1. orthorhombic Ba₃CuMnSbO₉ [Cmc2₁]: DFT (r2SCAN) calculated direct band gap 0.41 eV
2. Ba2ZrO3(O2) [Cm]: hybrid DFT (HSE06) calculated direct band gap 4.78 eV, mass per unit volume 5.49 g/cm3
3. Li2CrI4 [C2/m]: r2SCAN+rVV10 calculated direct band gap 0.78 eV
4. rhombohedral BaSiO₃ (barium metasilicate) [R3̄m]: DFT (r2SCAN) calculated direct band gap 4.57 eV